| crystal | space group | system | theory | remark | surface energy [J/m²] |
|---|---|---|---|---|---|
| orthorhombic CsRbTlSb (100) surface | Imm2, no. 44 | thickness t = 9.2 Å | MS-B86bl | doubtful: it includes the strain energy of another functional's geometry | 0.12 |
| tetragonal Hf₂CrRh (110) surface | P4/mmm, no. 123 | thickness t = 6.8 Å | MACE-MPA-0 (machine-learned potential) | - | 1.83 |
| rhombohedral Sc₂In₂S (112̄0) surface | R3̄m, no. 166 | thickness t = 7.0 Å | HSE06 hybrid DFT | doubtful: it includes the strain energy of another functional's geometry | 0.90 |
| β-LiSn (001) surface | - | thickness t = 17.1 Å | optB88-vdW | - | 0.71 |
| tetragonal LaAuAgGe₂ (100) surface | I4̄m2, no. 119 | thickness t = 6.5 Å | HISS | doubtful: it includes the strain energy of another functional's geometry | 1.25 |
| tetragonal Co₂ZnGe (110) surface | P4/mmm, no. 123 | thickness t = 4.0 Å | r2SCAN+rVV10 | - | 1.52 |
| cubic Mg₃Gd (110) surface | Fm3̄m, no. 225 | thickness t = 7.7 Å | optB86b-vdW+U+SOC | not the ground state; doubtful: it includes the strain energy of another functional's geometry | 1.02 |
| tetragonal TiAu₄ (100) surface | I4/m, no. 87 | thickness t = 6.5 Å | GGA-PBEsol | - | 1.90 |
| monoclinic Ba₂CaB₂S₆ (100) surface | C2/m, no. 12 | thickness t = 5.0 Å | PBEsol+D3 | doubtful: it includes the strain energy of another functional's geometry | 0.67 |
| monoclinic KAuCdS₂ (010) surface | P2/c, no. 13 | thickness t = 5.3 Å | GGA-PBEsol | - | 0.52 |
| orthorhombic NbCuSn (010) surface | Pnma, no. 62 | thickness t = 3.9 Å | optB88-vdW | doubtful: it includes the strain energy of another functional's geometry | 1.45 |
| tetragonal Pt₂CuGa (100) surface | I4/mmm, no. 139 | thickness t = 7.9 Å | r2SCAN meta-GGA | - | 1.81 |
| orthorhombic La₂In (001) surface | Pnma, no. 62 | thickness t = 4.9 Å | SevenNet-0 (machine-learned potential) | doubtful | 0.58 |
| monoclinic SbGaS₂Te (010) surface | Cc, no. 9 | thickness t = 13.9 Å | GGA-PBEsol | - | 0.14 |
| BaRh2GaAs | I4mm | (100) surface, 6.3 Å film | GGA-PBEsol | - | 1.26 |
| monoclinic Pd₅Au (010) surface | C2/m, no. 12 | thickness t = 4.1 Å | PET-OMat-S (machine-learned potential) | - | 1.53 |
| cubic TiCu₂Al (110) surface | Fm3̄m, no. 225 | thickness t = 8.4 Å | SevenNet-l3i5 (machine-learned potential) | - | 1.57 |
| D024 TiPt₃ (0001) surface | P6₃/mmc, no. 194 | thickness t = 4.5 Å | optB86b-vdW | doubtful: it includes the strain energy of another functional's geometry | 2.09 |
| Sc4HfRu | P4/mmm | (110) surface, 9.0 Å film | r2SCAN meta-GGA | - | 1.48 |
| CsCl-type CaPd (110) surface | Pm3̄m, no. 221 | thickness t = 14.7 Å | r2SCAN meta-GGA | - | 0.79 |
| rhombohedral ordered Hg₀.₈Zn₀.₂Se₀.₄Te₀.₆ (112̄0) surface | R3m, no. 160 | thickness t = 4.4 Å | r2SCAN meta-GGA | - | 0.10 |
| monoclinic Cu₄Al (100) surface | P2₁/m, no. 11 | thickness t = 8.4 Å | DFT-LDA | doubtful: it includes the strain energy of another functional's geometry | 2.05 |
| orthorhombic Zr₂Zn₃ (001) surface | Cmcm, no. 63 | thickness t = 6.3 Å | r2SCAN meta-GGA | - | 1.74 |
| trigonal CoPd₄Ni₃ (112̄0) surface | P3m1, no. 156 | thickness t = 6.6 Å | EAM (force field) | - | 1.76 |
| Zr4CN3 | P-3m1 | (10-10) surface, 13.8 Å film | r2SCAN meta-GGA | - | 2.33 |
| Hf4MnRh3 | P4/mmm | (110) surface, 6.8 Å film | HSE06 hybrid DFT | doubtful: it includes the strain energy of another functional's geometry | 1.52 |
| tetragonal Pb₂CdSnTe₄ (110) surface | P4mm, no. 99 | thickness t = 6.3 Å | DFT-LDA | doubtful: it includes the strain energy of another functional's geometry | 0.23 |
| orthorhombic ordered Cd₀.₅Hg₀.₅S (010) surface | Pmc2₁, no. 26 | thickness t = 14.3 Å | GGA-PBEsol | - | 0.23 |
| NaRhSe2 | R-3m | (11-20) surface, 9.4 Å film | DFT-LDA | doubtful: it includes the strain energy of another functional's geometry | 1.01 |
| tetragonal Cs₂IrFCl₅ (100) surface | I4mm, no. 107 | thickness t = 7.1 Å | GGA-PBEsol | - | 0.10 |
| hexagonal PtCu₃ (0001) surface | P6₃/mmc, no. 194 | thickness t = 4.2 Å | r2SCAN+SOC | - | 1.62 |
| trigonal Ga₄NP₂As (112̄0) surface | P3m1, no. 156 | thickness t = 5.6 Å | r2SCAN+D3(BJ)+SOC | doubtful: it includes the strain energy of another functional's geometry | 0.76 |